Simulation summary

the second transition state in the aqueous cleavage of the Si-O bond of Si(OH)2F-OH by HF2⁻ with NH4⁺, 3 further explicit waters, etchant at 1 mol/L, its parts already together, associative path; at this point: H transfer | ωB97M-V/SMD//B3LYP-D4 | Wiberg bond index (WBI) for the Si-O bond to the departing group 0.60 | IAO net charge q(Si) of the central atom 1.97 e | charge of the departing O atom in the intrinsic atomic orbital basis -0.79 e
the first transition state in the aqueous cleavage of the Si-O bond of Si(CH3)2(OH)-OSiH3 (a cluster model of a low-k organosilicate) by two HF, 3 further explicit waters, etchant at 1 mol/L, its parts already together, associative path; at this point: Si-F forms and 4 H transfers | ωB97M-V/SMD//B3LYP-D4 | Wiberg bond index (WBI) for the Si-O bond to the departing group 0.75 | IAO net charge q(Si) of the central atom 1.69 e | charge of the departing O atom in the intrinsic atomic orbital basis -1.00 e | WBI of the forming Si–F bond 0.14